* orthorhombic Zn₂Cu₂La₂CaSi₄ [Immm]: r²SCAN magnitude of e²qQ/h at the La site 25.9 MHz, frequency of the uppermost La NQR line 5.48 MHz, electric field gradient (EFG) V_zz at copper nuclei 5.66 ×10²¹ V/m², EFG asymmetry parameter η at the Cu site 0.45, magnitude of e²qQ/h at the Cu site 30.1 MHz, frequency of the uppermost Cu NQR line 15.5 MHz
* cubic PtNi₆Sc₁₂ [Im3̄]: r²SCAN site-resolved magnetic moment (Sc) 0.11 μ_B, site-resolved magnetic moment (Ni) 0.05 μ_B
* triclinic C₁₃H₁₁ClO₃S [P1̄]: r2SCAN+rVV10 shifted to the HSE06 gap direct optical absorption onset E_onset at 1 μm⁻¹ 4.64 eV, calculated optical absorption onset relative to E_g 0.16 eV, direct optical absorption onset E_onset at 10 μm⁻¹ 5.11 eV, direct-transition absorption coefficient α(589 nm) 0.00 per μm, ideal solar conversion efficiency of a 0.5 micron thick PV cell without phonon-assisted absorption 0.0 %
* Hf3Pd4In2 [P-3m1]: r²SCAN unscreened Drude ħω_p 2.32 eV, smallest principal value of unscreened ħω_p 2.10 eV, energy of the lowest plasmon mode 12.45 eV, localized surface plasmon resonance quality factor −ε_1/ε_2 at 633 nm 0.07, solar-weighted absorptance of an optically thick sample 44 %, T_lum (film thickness 10 nm) 33 %
* monoclinic Mo₂VTe₆ [C2/m]: r2SCAN+rVV10 number of 3d electrons per vanadium atom in filled states 3.8, centroid of the occupied V 3d PDOS (E_F = 0) -1.32 eV, number of 4d electrons per molybdenum atom in filled states 5.4, centroid of the occupied Mo 4d PDOS (E_F = 0) -2.52 eV, number of 5s electrons per tellurium atom in filled states 1.8, centroid of the occupied Te 5s PDOS (E_F = 0) -11.27 eV
* orthorhombic InTl₂At₃ [Immm]: r2SCAN+rVV10 hull distance 29 meV/atom, density ρ 7.35 g cm⁻³, SOC-corrected formation energy -0.371 eV atom⁻¹
* monoclinic RuLiF₄ [P2₁/c]: r²SCAN average Bader charge of Li 0.92 e, average Bader charge of Ru 1.82 e, average Bader charge of F -0.69 e
* Y4Ru3Au [P4/mmm]: r²SCAN average Bader charge of Y 1.56 e, average Bader charge of Ru -1.58 e, average Bader charge of Au -1.51 e
* triclinic Ba₂CmMoO₆ [P1̄]: r2SCAN+U magnitude of e²qQ/h at the Mo site 3.50 MHz, frequency of the uppermost Mo NQR line 1.04 MHz
* Na2PbInBr5 [Cmc21]: r2SCAN+rVV10 atomic volume 32.6 Å³ per atom
* Sr2RhTiO6 [C2/m]: HSE calculated E_g (one spin channel) 2.78 eV
* monoclinic Fe₃Mn₇ [P2₁]: r²SCAN nearest-neighbour bond length d(Mn–Fe) 2.36 Å, shortest Fe–Fe bond length 2.38 Å, shortest Mn–Mn bond length 2.63 Å